- amorphous In-Ga-Zn oxide (In:Ga:Zn = 4:2:3), In atom (bonded to 6 O; 2.44 Å from the defect) at interstitial H (charge -1; as a hydroxyl; nearest metals In at 2.4 Å, In at 2.5 Å, Ga at 2.9 Å, Ga at 2.9 Å and In at 3.1 Å): HSE06 on r2SCAN geometries (remark: such values missed their lab check, which had only other elements; a learned potential made the glass; it may ionize in a larger cell; metals trap two of the electrons, and in HSE06 such forms are almost never as stable as charge +1; includes a lasting rearrangement of the glass) indium-115 quadrupolar coupling C_Q 272 MHz
- amorphous multicomponent oxide with In, Ga and Zn cations in a mole ratio of 3:1:1, In atom (neighbours O at 2.09, 2.14, 2.20 and 2.24 Å; H at 1.82 Å; nearest metal Ga at 3.17 Å; 1.82 Å from the defect) at an O vacancy holding two H (charge +2; as one H on metal and a hydroxyl; the missing O was bonded to 3 In; nearest metals In at 1.8 Å, In at 2.5 Å, In at 2.7 Å, Zn at 3.3 Å and In at 3.5 Å): HSE06 on r2SCAN geometries (remark: such values missed their lab check, which had only other elements; a learned potential made the glass; the sign means little, as η is near 1) indium-115 quadrupolar coupling C_Q -140 MHz, asymmetry parameter η of the electric field gradient tensor 0.98
- amorphous multicomponent oxide with In, Ga and Zn cations in a mole ratio of 2:1:1, In atom (bonded to 5 O at 2.07 to 2.32 Å) (the lower in coupling of 2 such), melt-quench model no. 7, without defects: HSE06 on r2SCAN geometries (remark: such values missed their lab check, which had only other elements; a learned potential made the glass; the sign means little, as η is near 1) indium-115 quadrupolar coupling C_Q -178 MHz
- amorphous multicomponent oxide with In, Ga and Zn cations in a mole ratio of 1:3:6, In atom (bonded to 6 O; 2.55 Å from the defect) at an O vacancy holding one H (charge -1; as H on metal; the missing O was bonded to 2 In, 1 Ga and 1 Zn; nearest metals In at 2.0 Å, Zn at 2.0 Å, Ga at 2.5 Å, In at 2.6 Å and Zn at 3.1 Å): LAK on r2SCAN geometries (remark: such values missed their lab check, which had only other elements; a learned potential made the glass; the structure isn't a minimum in HSE06; metals trap two of the electrons, and in HSE06 such forms are almost never as stable as charge +1; includes a lasting rearrangement of the glass) indium-115 quadrupolar coupling C_Q 184 MHz
- amorphous multicomponent oxide with In, Ga and Zn cations in a mole ratio of 2:2:1, In atom (bonded to 5 O at 2.06 to 2.19 Å), melt-quench model no. 6, without defects: HSE06 on r2SCAN geometries (remark: such values missed their lab check, which had only other elements; a learned potential made the glass) indium-115 quadrupolar coupling C_Q 219 MHz
- low-density a-InGaZnO₄ model with ρ = 5.53 g·cm⁻³, In atom (bonded to 4 O and 1 H; to 5 O without the defect; 1.90 Å from the defect) at an O vacancy holding one H (charge -1; as H on metal; the missing O was bonded to 1 In and 2 Ga; nearest metals Ga at 1.6 Å, In at 2.1 Å, Ga at 2.5 Å, Zn at 3.4 Å and In at 3.5 Å): HSE06 on r2SCAN geometries (remark: such values missed their lab check, which had only other elements; a learned potential made the glass; metals trap two of the electrons, and in HSE06 such forms are almost never as stable as charge +1; includes a lasting rearrangement of the glass) indium-115 quadrupolar coupling C_Q 192 MHz
- amorphous multicomponent oxide with In, Ga and Zn cations in a mole ratio of 4:1:1, In atom (neighbours O at 2.11, 2.13, 2.15, 2.22 and 2.27 Å; H at 1.82 Å; nearest metal Zn at 3.17 Å; 1.82 Å from the defect) at interstitial H (charge -1; as H on metal; nearest metals In at 1.8 Å, In at 2.1 Å, Zn at 2.2 Å, Zn at 2.8 Å and Ga at 3.0 Å): LAK on r2SCAN geometries (remark: such values missed their lab check, which had only other elements; a learned potential made the glass; the structure isn't a minimum in HSE06; usually not the lowest form at this charge) indium-115 quadrupolar coupling C_Q 216 MHz, asymmetry parameter η of the electric field gradient tensor 0.47
- amorphous In-Ga-O with In:Ga = 3:1, In atom (bonded to 6 O; to 5 O without the defect; 3.67 Å from the defect) at interstitial H (charge -1; as H on metal; nearest metals In at 1.8 Å, In at 2.1 Å, In at 3.1 Å, In at 3.5 Å and In at 3.7 Å): LAK on r2SCAN geometries (remark: such values missed their lab check, which had only other elements; a learned potential made the glass; usually not the lowest form at this charge) indium-115 quadrupolar coupling C_Q 124 MHz
- amorphous multicomponent oxide with In, Ga and Zn cations in a mole ratio of 10:1:1, In atom (bonded to 5 O and 1 H; to 6 O without the defect; 2.39 Å from the defect) at an O vacancy holding one H (charge +1; as H on metal; the missing O was bonded to 2 In and 1 Ga; nearest metals Ga at 2.0 Å, In at 2.4 Å, In at 2.7 Å, In at 3.1 Å and In at 3.3 Å): HSE06 on r2SCAN geometries (remark: such values missed their lab check, which had only other elements; a learned potential made the glass; the sign means little, as η is near 1) indium-115 quadrupolar coupling C_Q 260 MHz
- amorphous In2O3, In atom (neighbours O at 2.09, 2.23, 2.24, 2.34 and 2.58 Å; H at 1.83 Å; nearest metal In at 3.19 Å; 1.83 Å from the defect) at an O vacancy holding one H (charge -1; as H on metal; the missing O was bonded to 3 In; nearest metals In at 1.4 Å, In at 1.9 Å, In at 2.3 Å, In at 3.1 Å and In at 3.8 Å): HSE06 on r2SCAN geometries (remark: such values missed their lab check, which had only other elements; a learned potential made the glass; metals trap two of the electrons, and in HSE06 such forms are almost never as stable as charge +1; the sign means little, as η is near 1) indium-115 quadrupolar coupling C_Q 335 MHz, asymmetry parameter η of the electric field gradient tensor 0.86
- amorphous multicomponent oxide with In, Ga and Zn cations in a mole ratio of 2:3:1, In atom (bonded to 5 O at 2.05 to 2.36 Å), melt-quench model no. 1, without defects: r2SCAN with semicore states (remark: such values missed their lab check, which had only other elements; a learned potential made the glass) indium-115 quadrupolar coupling C_Q -280 MHz
- amorphous In-Ga oxide (In:Ga = 1:2), In atom (bonded to 6 O; 2.66 Å from the defect) at interstitial H (charge -1; as a hydroxyl; nearest metals In at 2.6 Å, In at 2.7 Å, Ga at 2.9 Å, Ga at 3.0 Å and Ga at 3.2 Å): LAK on r2SCAN geometries (remark: such values missed their lab check, which had only other elements; a learned potential made the glass; metals trap two of the electrons, and in HSE06 such forms are almost never as stable as charge +1; includes a lasting rearrangement of the glass) indium-115 quadrupolar coupling C_Q 144 MHz
- amorphous In-Zn oxide (In:Zn = 1:1), In atom (bonded to 6 O at 2.12 to 2.28 Å), defect-free, quenched sample 1: r2SCAN meta-GGA (remark: such values missed their lab check, which had only other elements; a learned potential made the glass) indium-115 quadrupolar coupling C_Q -92 MHz, asymmetry parameter η of the electric field gradient tensor 0.67
- amorphous In-Ga-Zn oxide (In:Ga:Zn = 1:1:2), In atom (bonded to 5 O; to 6 O without the defect; 3.96 Å from the defect) at interstitial H (charge +1; as a hydroxyl; nearest metals Zn at 2.3 Å, In at 2.6 Å, In at 2.8 Å, Ga at 2.8 Å and Zn at 3.3 Å): LAK on r2SCAN geometries (remark: such values missed their lab check, which had only other elements; a learned potential made the glass) indium-115 quadrupolar coupling C_Q -292 MHz
- amorphous In-Ga-O with In:Ga = 2:1, In atom (bonded to 5 O and 1 H; to 6 O without the defect; 1.97 Å from the defect) at an O vacancy holding one H (charge +1; as H on metal; the missing O was bonded to 2 In and 1 Ga; nearest metals In at 1.9 Å, In at 2.1 Å, Ga at 2.6 Å, Ga at 3.1 Å and Ga at 3.3 Å): r2SCAN meta-GGA (remark: such values missed their lab check, which had only other elements; a learned potential made the glass; the sign means little, as η is near 1) indium-115 quadrupolar coupling C_Q 195 MHz, asymmetry parameter η of the electric field gradient tensor 0.99
- amorphous In-Ga-Zn oxide (In:Ga:Zn = 5:1:3), In atom (bonded to 6 O at 2.09 to 2.30 Å), defect-free, quenched sample 3: LAK on r2SCAN geometries (remark: such values missed their lab check, which had only other elements; a learned potential made the glass) indium-115 quadrupolar coupling C_Q -193 MHz
- amorphous multicomponent oxide with In, Ga and Zn cations in a mole ratio of 2:1:2, In atom (bonded to 6 O; 3.75 Å from the defect) at interstitial H (charge -1; as H on metal; nearest metals Zn at 1.6 Å, In at 2.0 Å, Zn at 2.8 Å, Zn at 3.5 Å and Zn at 3.6 Å): LAK on r2SCAN geometries (remark: such values missed their lab check, which had only other elements; a learned potential made the glass; usually not the lowest form at this charge) indium-115 quadrupolar coupling C_Q 298 MHz
- amorphous In-Zn-O with In:Zn = 2:1, In atom (bonded to 5 O at 2.07 to 2.31 Å), melt-quench model no. 1, without defects: r2SCAN meta-GGA (remark: such values missed their lab check, which had only other elements; a learned potential made the glass) indium-115 quadrupolar coupling C_Q 378 MHz, asymmetry parameter η of the electric field gradient tensor 0.67
- amorphous multicomponent oxide with In, Ga and Zn cations in a mole ratio of 3:2:1, In atom (bonded to 6 O; 2.94 Å from the defect) at an O vacancy holding two H (charge +2; as one H on metal and a hydroxyl; the missing O was bonded to 2 In, 1 Ga and 1 Zn; nearest metals Ga at 1.9 Å, Zn at 2.4 Å, In at 2.7 Å, In at 3.0 Å and In at 3.7 Å): HSE06 on r2SCAN geometries (remark: such values missed their lab check, which had only other elements; a learned potential made the glass) indium-115 quadrupolar coupling C_Q 181 MHz
- amorphous multicomponent oxide with In, Ga and Zn cations in a mole ratio of 1:2:1, In atom (with a share of the trapped electrons; neighbours O at 2.12, 2.14, 2.22, 2.31 and 2.52 Å; nearest metal Ga at 2.60 Å; 4.31 Å from the defect) at interstitial H (charge -1; as a hydroxyl; nearest metals Ga at 2.4 Å, In at 2.5 Å, Ga at 2.8 Å, Ga at 2.9 Å and In at 3.0 Å): r2SCAN meta-GGA (remark: such values missed their lab check, which had only other elements; a learned potential made the glass; it may ionize in a larger cell; metals trap two of the electrons, and in HSE06 such forms are almost never as stable as charge +1; includes a lasting rearrangement of the glass) indium-115 quadrupolar coupling C_Q 318 MHz, asymmetry parameter η of the electric field gradient tensor 0.56
- amorphous In-Ga-Zn oxide (In:Ga:Zn = 3:1:2), In atom (neighbours O at 2.09, 2.12, 2.15, 2.20 and 2.32 Å; nearest metal Zn at 2.86 Å; 3.5 Å from the defect) at interstitial H (charge +1; as a hydroxyl; nearest metals Zn at 2.3 Å, Zn at 2.5 Å, Zn at 2.5 Å, In at 2.6 Å and In at 2.7 Å): HSE06 on r2SCAN geometries (remark: such values missed their lab check, which had only other elements; a learned potential made the glass) indium-115 quadrupolar coupling C_Q -179 MHz, asymmetry parameter η of the electric field gradient tensor 0.21